| Compound | Space group | Case | Method | Remark | Result |
|---|---|---|---|---|---|
| Re | P63/mmc | vacancy-mediated rhodium diffusion, on Re's site, paired with a vacancy of Re | DFT-r2SCAN | not checked against measurements | migration barrier (in all three dimensions) 2.10 eV; top of the highest hop in which the guest moves (above the lowest guest-vacancy pair) 2.10 eV; solute-vacancy binding energy (positive if they attract) 0.05 eV |
| [Ge(C2H3O2)2(OH)4]²⁻(aq) | - | octahedral, singlet, ligand bound by 2 carboxyl O; ligand, in any protonation state: acetate | B3LYP-D4/C-PCM with 12 explicit outer waters | - | mean bond length from Ge to the ligand's carboxyl O 2.040 Å; mean bond length from Ge to hydroxide 1.871 Å; number of hydrogen bonds donated to the outer waters 2; number of hydrogen bonds accepted from the outer waters 10 |
| GaN | P63mc | Co substituting for Ga at an a-type threading edge dislocation (TED), Burgers vector 1/3⟨11-20⟩, line along [0001], glide plane (1-100), core structure: 5/7 ring, one defect per 10.4 Å of line | HSE06 on r2SCAN geometries | the same calculation in r2SCAN missed its lab check in Si | binding energy to the dislocation (positive if they attract, Fermi level 51% of the way up the gap, charge +1 at the core and -1 in the bulk) 1.72 eV; binding energy to the dislocation (positive if they attract, charge +1) 3.43 eV; binding energy to the dislocation (positive if they attract, charge 0) 1.72 eV |
| the aqueous cleavage of the Si-O bond of Si(OH)2-O in the ring Si(OH)2O(SiH2O) (a cluster model of strained SiO2) by HF with HCl | - | 3 further explicit waters, etchant at 1 mol/L, its parts already together, associative path | PBE0-D3(BJ)/SMD//B3LYP-D4 | this method missed its lab check; the change with temperature is unreliable | log10 of the Eyring rate per bond in s⁻¹ (80 °C, 1 mol/L of preassociated etchant) 7.0 |
| OH-terminated 4H-SiC(0001), one OH per outermost Si atom | - | ordered monolayer of the silanetriol C10H7F17O3Si (O-H* + R-Si(OH)3 → O-Si(OH)2R* + H2O, R = 1H,1H,2H,2H-perfluorodecyl), 2.44 molecules per nm², 1 per cell | r2SCAN+rVV10 on rev-vdW-DF2 geometries | this kind of calculation missed its lab check; on the hexagonally stacked one of this polytype's two terraces; such changes were mostly too negative; the silanes aren't cross-linked; the uncoated slab has two close forms, which differ in work function | change in work function on coating (the step in the vacuum level, with no band bending) 0.33 eV |
| amorphous phase of In-Ga-Zn-O with 1:4:1 cation stoichiometry | - | O atom (neighbours Ga at 1.84 Å (which has 4 O), Ga at 1.87 Å (5 O), In at 2.19 Å (5 O)), defect-free, quenched sample 4, 1 eV broadening, energy scale calibrated to ZnO's measured peak | r2SCAN with half a core hole | such values missed their lab check; a learned potential made the glass | onset of the O K-edge absorption (where the cross-section reaches 0.25 Mb) 532.25 eV; centroid of the O K-edge absorption (over 528 to 548 eV) 539.34 eV; peak energy of the O K-edge absorption (1st of 4 peaks) 534.9 eV; peak energy of the O K-edge absorption (2nd of 4 peaks) 537.8 eV; peak energy of the O K-edge absorption (3rd of 4 peaks) 541.2 eV; peak energy of the O K-edge absorption (4th of 4 peaks) 545.9 eV |
| amorphous phase of In-Ga-Zn-O with 5:1:3 cation stoichiometry | - | O atom (neighbours Zn at 2.01 Å (which has 5 O), In at 2.10 Å (6 O), In at 2.10 Å (5 O), In at 2.27 Å (6 O)), defect-free, quenched sample 6 | HSE06 ΔSCF on r2SCAN geometries | not checked against measurements; a learned potential made the glass | core-level O 1s binding-energy shift (relative to its element's mean in the defect-free film) -0.38 eV |
| (110) surface of MgF2 | - | reaction Mg* + F* + CH3COOH(g) → Mg(CH3COO)* + HF(g) at a top Mg atom (originally bonded to 5 F), 1.58 nm² cell | HSE06-D3(BJ)//r2SCAN+rVV10 | not checked against measurements | reaction energy of the ligand's uptake -0.48 eV |
| the second transition state in the aqueous oxidation of the Ge-Ge bond of GeH(OH)2-GeH3 (a cluster model of germanium) by H2O2 with HF | - | 3 further explicit waters, etchant at 1 mol/L, its parts already together, multistep oxidation; at this point: Ge-F forms | ωB97M-V/SMD//B3LYP-D4 | - | Ge-Ge Wiberg bond order (bond to the leaving group) 0.91; intrinsic atomic orbital charge on the central Ge 1.00 e; intrinsic atomic orbital charge on the leaving Ge 0.25 e; Ge-F Wiberg bond order (forming bond) 0.18 |
| amorphous phase of In-Ga-Zn-O with 1:2:1 cation stoichiometry | - | Ga atom (bonded to 4 O; 2.70 Å from the defect) at interstitial H (charge -1; as H on metal; nearest metals Ga at 1.6 Å, Ga at 2.7 Å, Zn at 2.7 Å, Zn at 3.0 Å and Zn at 3.3 Å) | DFT-r2SCAN | not checked against measurements; a learned potential made the glass; usually not the lowest form at this charge; without the cell's charged background, about 0.2 eV higher per unit of positive charge; with the core hole its sign may differ | initial-state Ga 1s binding-energy shift (relative to its element's mean in the defect-free film) -0.23 eV; initial-state Ga 1s binding-energy shift (relative to the same atom without the defect) -0.02 eV |
| Ni3Al | Pm-3m | randomly placed Ni vacancies, 12.0 per 100 lattice sites, or 16% of the Ni sites, begun with parallel moments | DFT-PBEsol | any ferromagnetism of this host is weak, and may not be real; a cell changed shape, which a film might not allow | mean size of an atom's magnetic moment 0.04 μB; largest size of an atom's magnetic moment 0.16 μB |
| the reactant complex of the gas-phase oxidative addition Ru(CH3)Cp(CO) + Cl2 → Ru(CH3)CpCl2(CO) | - | singlet | PW6B95-D3(BJ)//ωB97X-D3(BJ) | not checked against measurements | enthalpy at 298 K relative to the separated reactants -86.2 kJ/mol |
| monoclinic ZrO2 | - | Mn_Zr center, charge +1, spin 2, about C1 symmetry, nucleus: O with 1 Mn at 1.89 Å and 3 Zr at 2.19 to 2.32 Å, 1.89 Å from the atom with the most spin | PBEsol on HSE06 geometries | - | isotropic ¹⁷O hyperfine coupling a 1.08 MHz; axial ¹⁷O hyperfine coupling b (A∥ = a + 2b) 2.11 MHz; quadrupole coupling eQVzz/h of ¹⁷O -3.69 MHz; net spin on the atom (in its Voronoi cell) 0.025 electrons |
| the reaction Mo(CH2CHCH2)Cp(CO)2* → Mo(cyclo[CCHCHCHCH])(CH2CHCH2)(CO)2* + H* on Mo(321) precovered with 1.8 (Cp) per nm² | - | 1.67 nm² cell | r2SCAN+rVV10//rev-vdW-DF2 | the same calculation in rev-vdW-DF2 missed its lab check on clean surfaces' barriers; an adsorbate's ring lies on the surface, and has nearly left its metal; it may split as it lands | activation barrier from the adsorbed reactant 0.98 eV |
| C | Fd-3m | interstitial helium atom at a pure-edge Lomer dislocation, Burgers vector 1/2⟨110⟩, line along ⟨110⟩, glide plane (001), core structure: 5/7 ring, one defect per 10.1 Å of line | DFT-r2SCAN | not checked against measurements; the crystal between the cell's cores is strongly sheared | transition level above the bulk valence band (0/-1, at the core) 3.33 eV |
| (101) face of alpha-cristobalite SiO2 carrying 4.9 hydroxyls per square nanometre as single silanols | - | Ru atom (in a molecule with no bond to the surface; bonded to 8 C) of intact adsorbed RuCpEt(CO)2, coverage 0.61 per nm² | r2SCAN ΔSCF on r2SCAN+rVV10 geometries | not checked against measurements; less sure for a transition metal in a compound | core-level Ru 3d5/2 binding-energy shift (relative to Ru bonded to 8 C in gaseous RuCpEt(CO)2) 0.27 eV; initial-state part of the Ru 3d5/2 shift (relative to Ru bonded to 8 C in gaseous RuCpEt(CO)2) 0.92 eV; final-state (screening) part of the Ru 3d5/2 shift (relative to Ru bonded to 8 C in gaseous RuCpEt(CO)2) -0.65 eV |
| the gas-phase dissociative ionization e⁻ + Zr(NMe2)(OH)3 → Zr(OH)3⁺ + NMe2 + 2 e⁻ | - | - | CCSD(T)//ωB97X-D3(BJ) | not checked against measurements | thermochemical threshold energy at 0 K 10.14 eV |
| amorphous InZnO_x (In/Zn = 1/2) | - | O atom (bonded to 4 Zn; 3.71 Å from the defect) at interstitial H (charge -1; as a hydroxyl; nearest metals Zn at 2.2 Å, Zn at 2.2 Å, Zn at 2.6 Å, In at 2.7 Å and In at 2.9 Å) | DFT-r2SCAN | such values missed their lab check; a learned potential made the glass; it may ionize in a larger cell; metals trap two of the electrons, and in HSE06 such forms are almost never as stable as charge +1 | quadrupole coupling C_Q of ¹⁷O 1.87 MHz; field-gradient asymmetry η 0.33 |
| MgZnO2 (Pmc2₁) with 6.25% Cl substitution for O (2.6×10²¹ cm⁻³) | - | ordered alloy, periodic array of neutral dopants, site beside 2 Mg and 2 Zn, at the undoped r2SCAN lattice, site symmetry m, no spin-orbit coupling | LAK on r2SCAN geometries | the same calculation in HSE06 missed its lab check; another form is close in energy, and other methods may prefer it | optical effective mass along a (undoped host with as many electrons in rigid bands) 0.587 m_e; optical effective mass along b (undoped host with as many electrons in rigid bands) 0.606 m_e; optical effective mass along c (undoped host with as many electrons in rigid bands) 0.596 m_e |
| *CH2C(CH2)NH → *CH2C(CH2)N + *H on the Hf/N-terminated HfN(100) facet | - | - | harmonic transition-state theory on RPBE//rev-vdW-DF2 | - | log10 of the forward rate constant in s⁻¹ (200 °C) -2.6; log10 of the forward rate constant in s⁻¹ (300 °C) 0.1; log10 of the forward rate constant in s⁻¹ (400 °C) 2.1; log10 of the backward rate constant in s⁻¹ (300 °C, per site at unit coverages) 0.3 |
| anatase TiO2:Pb,H (1 Pb replacing Ti, 2 interstitial H, 16-formula-unit cell) | - | lowest arrangement found, stress-free, space group C2, the ideal anatase cell's axes a ≤ b | PBEsol on r2SCAN+rVV10 geometries | not checked against measurements | mean Born effective charge of O along a -3.07 e; mean Born effective charge of O along b -3.07 e; mean Born effective charge of O along c -2.74 e; mean Born effective charge of H along a 0.54 e; mean Born effective charge of H along b 0.54 e; mean Born effective charge of H along c 0.37 e |
| aqueous-phase oxidation of Ge(SiH3)2(OH)-SiH3 (a model cluster for SiGe) with H2O2 at the Ge-Si bond | - | 3 further explicit waters, etchant at 1 mol/L, a second alternative to the lowest path found, multistep oxidation | PBE0-D3(BJ)/SMD//B3LYP-D4 | this method missed its lab check; ωB97M-V's barriers for Ge and SiGe are far above those from measured etch rates | Gibbs energy barrier at 25 °C (largest rise from the reactants or any minimum reached first) 85.6 kJ/mol |
| RuH2(PF3)* dissociation into RuH2* and PF3* on the Al/Ru-terminated RuAl(110) surface | - | - | r2SCAN+rVV10//rev-vdW-DF2 | the same calculation in rev-vdW-DF2 missed its lab check; a ligand is bound by another atom than usual; the saddle has no imaginary mode on a rigid slab; the energy of spin polarization is rev-vdW-DF2's; the slab's lower magnetic state isn't used | activation barrier from the adsorbed reactant 0.19 eV |
| ZnGaInO4 | P2/m | Co_Ga center, Ga and Zn ordered in rows, charge -1, spin 3/2, about Cs symmetry, nucleus: Ga with 5 O at 1.85 to 2.20 Å, 3.31 Å from the atom with the most spin, mean of 2 alike | DFT-HSE06 | the isotropic part lacks core polarization | isotropic ⁶⁹Ga hyperfine coupling a 7.46 MHz; axial ⁶⁹Ga hyperfine coupling b (A∥ = a + 2b) 0.53 MHz |
| zinc-blende InP | - | O_P-O_P complex, charge 0, C2v symmetry, local vibrational mode: the highest of 5, shared by the defect's O and O | DFT-r2SCAN | - | isotope shift of the harmonic wavenumber (¹⁸O in place of ¹⁶O at both of the defect's O) -20.9 cm-1 |
| near-interface O vacancy in a-SiO2/β-Ga2O3(-201) | - | 1.0 Å into the β-Ga2O3 from interface 1, at a site bonded to 3 Ga + 1 Si | DFT-HSE06 | one site in one model | net spin moment (charge state +2) 0.00 μB; shortest distance across the vacancy, Ga-Ga (charge state +2) 3.40 Å |
| cubic BN | - | C_B-C_B complex, charge -1, spin 1/2, about C1 symmetry, nucleus: C with 2 N at 1.43 to 1.44 Å and 1 C at 1.45 Å, part of the defect and with the most spin | r2SCAN on HSE06 geometries | this charge is never the stable one; in a test radical the isotropic part was over 25% off the all-electron value | isotropic ¹³C hyperfine coupling a 657 MHz; axial ¹³C hyperfine coupling b (A∥ = a + 2b) 54.7 MHz |
| ZrSiO4 | I41/amd | H_i center, charge 0, spin 1/2, about C1 symmetry, nucleus: Zr with 8 O at 2.16 to 2.34 Å and 1 H at 2.53 Å, with the most spin | r2SCAN on HSE06 geometries | this charge is never the stable one | net spin on the atom (in its Voronoi cell) 0.649 electrons |
| TiSi | Pnma | vacancy-mediated iridium diffusion, on Si's site, paired with a vacancy of Si, axes b < c < a | optB86b-vdW on r2SCAN geometries | not checked against measurements; an upper bound; activation energies built on it missed their lab check | migration barrier (along [010]) 2.79 eV; upper bound on the migration barrier (in all three dimensions) 3.06 eV; top of the highest hop in which the guest moves (above the lowest guest-vacancy pair) 2.73 eV |
| niobium in place of an titanium atom in amorphous Ti35Al15N50 | - | mean over sites | RPBE on r2SCAN geometries | not checked against measurements; a learned potential made the glass | substitution energy (against bulk Nb and bulk Ti) 1.16 eV |
| antipolar Pbca-HfO2 with 6.25% of the host cations replaced by scandium and 1.56% of the oxygen sites left vacant to compensate | - | clamped to the polar phase's (001) plane at 0% biaxial strain, in its own lowest orientation, one quasi-random Hf30Sc2O63 cell | HSE06 on r2SCAN+rVV10 geometries | not checked against measurements | highest filled level relative to the polar Pca21 film's (aligned at the anions) -0.10 eV; lowest empty level relative to the polar Pca21 film's (aligned at the anions) -0.04 eV |
| monoclinic (P21/c) ZrO2 with La on 6.25% of the cation sites and Cl on 3.12% of the anion sites | - | stress-free, one quasi-random Zr30La2O62Cl2 cell | r2SCAN+rVV10 | - | mean static permittivity (at fixed strain) 21.1; lowest principal static permittivity (at fixed strain) 17.9; middle principal static permittivity (at fixed strain) 22.1; highest principal static permittivity (at fixed strain) 23.3 |